DFT results

With PBEsol, we obtain for a free-standing (111) nanofilm (thickness 0.8 nm) of cubic Ni (Fm-3m) (thickness of 4 atomic planes) (remark: not checked against measurements) an energy per atom relative to the bulk crystal at 0 K of 0.371 eV per atom and an excess energy per unit nominal surface area at 0 K of 2.29 J m⁻².
Calculations on a free-standing (0001) nanofilm (thickness 2.94 nm) of trigonal Ta2N (P-3m1) (18 atomic layers, Ta termination top and bottom, bulk-truncated d12(Ta–N) = 1.26 Å) with RPBE on rescaled r2SCAN geometries (remark: not checked against measurements) yield an energy per atom relative to the bulk crystal at 0 K of 0.162 eV per atom and an excess energy per unit nominal surface area at 0 K of 2.80 J m⁻².
With r2SCAN, we obtain for a suspended 2 nm diameter [111]-oriented nanowire of cubic AlIr (Pm-3m) (122-atom Al61Ir61 repeat unit) (remark: not checked against measurements) an energy per atom relative to the bulk crystal at 0 K of 0.386 eV per atom and an excess energy per unit nominal surface area at 0 K of 2.31 J m⁻².
Calculations on a suspended 0.84 nm diameter [001]-oriented nanowire of orthorhombic RhSi (Pnma) (26-atom Rh13Si13 repeat unit) with r2SCAN (remark: not checked against measurements; partly reconstructed from the ideal cut) yield an energy per atom relative to the bulk crystal at 0 K of 0.878 eV per atom and an excess energy per unit nominal surface area at 0 K of 2.17 J m⁻².
With r2SCAN, we obtain for a free-standing 1.9 nm thick (10-10) film of Pt2Al3 (P-3m1) (16 atomic layers, both faces Al-terminated) (remark: not checked against measurements) an energy per atom relative to the bulk crystal at 0 K (excess atoms referenced to Al metal) of 0.144 eV per atom and an E_excess/A_nominal at 0 K (surplus atoms vs. metallic Al) of 1.37 J m⁻².
With r2SCAN, we obtain for a suspended 2.03 nm diameter [110]-oriented nanowire of cubic ScAl3 (Pm-3m) (110-atom Al82Sc28 repeat unit) (remark: not checked against measurements) an energy per atom relative to the bulk crystal at 0 K (excess atoms referenced to Sc metal) of 0.313 eV per atom and an E_excess/A_nominal at 0 K (surplus atoms vs. metallic Sc) of 1.49 J m⁻².
Calculations on a free-standing 1.17 nm diameter [100] nanowire of AuAl2 (Fm-3m) (36 atoms per repeat, as Al24Au12) with r2SCAN (remark: not checked against measurements; partly reconstructed from the ideal cut) yield an energy per atom relative to the bulk crystal at 0 K of 0.569 eV per atom and an excess energy per unit nominal surface area at 0 K of 1.48 J m⁻².
With PBEsol on rescaled r2SCAN geometries, we obtain for a free-standing (112) nanofilm (thickness 0.7 nm) of tetragonal HfAl3 (I4/mmm) (TiAl3-type structure, 3-atomic-layer film) (remark: not checked against measurements) an energy per atom relative to the bulk crystal at 0 K of 0.522 eV per atom and an excess energy per unit nominal surface area at 0 K of 1.74 J m⁻².
With r2SCAN, we obtain for a free-standing (0001) nanofilm (thickness 0.77 nm) of hexagonal IrAl3 (P63/mmc) (6 atomic planes, both surfaces truncated at the Al plane 1.32 Å above the next Al/Ir plane) (remark: not checked against measurements; magnetic here, unlike the bulk, perhaps spuriously) an energy per atom relative to the bulk crystal at 0 K of 0.371 eV per atom and an excess energy per unit nominal surface area at 0 K of 1.50 J m⁻².
With r2SCAN, we obtain for a free-standing 1.32 nm diameter [100] nanowire of ZrSi2 (Cmcm) (30 atoms per repeat, as Zr10Si20) (remark: not checked against measurements; partly reconstructed from the ideal cut) an energy per atom relative to the bulk crystal at 0 K of 0.553 eV per atom and an excess energy per unit nominal surface area at 0 K of 1.74 J m⁻².
Calculations on a free-standing (111) nanofilm (thickness 2.31 nm) of tetragonal AlTi (P4/mmm) (hkl in the 4-atom cell basis, number of atomic layers = 10) with r2SCAN (remark: not checked against measurements; magnetic here, unlike the bulk, perhaps spuriously) yield an energy per atom relative to the bulk crystal at 0 K of 0.147 eV per atom and an excess energy per unit nominal surface area at 0 K of 1.69 J m⁻².
With RPBE on rescaled r2SCAN geometries, we obtain for a free-standing (110) nanofilm (thickness 2.2 nm) of tetragonal Al3Os2 (I4/mmm) (thickness of 10 atomic planes) (remark: not checked against measurements) an energy per atom relative to the bulk crystal at 0 K of 0.157 eV per atom and an excess energy per unit nominal surface area at 0 K of 1.98 J m⁻².